First-principles data

| Crystal | Symmetry | System | Functional | Remark | Result |
|---|---|---|---|---|---|
| Pd2Ta5 | I4/mmm | - | DFT-r2SCAN | - | unit-cell edge length a 3.285 Å; unit-cell parameter c 22.15 Å; mass per unit volume 15.53 g/cm³; mean nearest-neighbor separation 2.769 Å |
| ZrTe2 (zirconium ditelluride) | R-3m | biaxial ε∥ = +0.5%, (0001) plane | r²SCAN+D3(BJ) | without LO-TO splitting | ω_max(Γ) 213 cm^-1 |
| SnAl2CaO6 | R3 | - | MACE-MPA-0 (machine-learned potential) | - | mean atomic volume 10.7 Å³ per atom |
| RuTa3N4 | P-6m2 | - | PET-MAD-S 1.6 (machine-learned potential) | - | mean atomic volume 10.6 Å³ per atom |
| Ag3CsSe2 | P-3m1 | - | DFT-PBEsol | without LO-TO splitting | ω_max(Γ) 271 cm^-1 |
| Cu6AsN | Fm-3m | - | DFT-r2SCAN | - | formation enthalpy 0.37 eV per atom |
| Au2RuOs3Sc6 | I4mm | - | PET-OMAD-S (machine-learned potential) | - | mean atomic volume 16.8 Å³ per atom |
| PbHOBr | P63mc | - | HSEsol+SOC | without LO-TO splitting | ω_max(Γ) 3735 cm^-1 |
| InPdBaSi2 | I4mm | - | LDA (VWN) | - | average DOS within approximately ±0.2 eV of the Fermi level 0.349 states/eV per atom |
| Al4PAs2Sb | P-4m2 | on the lattice of Ga4PAs2Sb | r²SCAN+D3(BJ) | - | calculated direct gap Eg,dir 1.297 eV |
| RbKCa2P2 | P4mm | - | DFT-HSE06 | - | calculated bandgap 2.27 eV |
| AgNaBeSiSe4 | I-4 | -2.4% uniaxial deformation along [110] | DFT-r2SCAN | - | unit-cell parameter c 9.807 Å; mass per unit volume 4.390 g/cm³; mean nearest-neighbor separation 2.361 Å; shortest Ag–neighbor distance in the first coordination shell 2.699 Å; longest Ag–X distance (X = first-shell neighbor) 2.763 Å; mean transverse normal strain 1.077 % |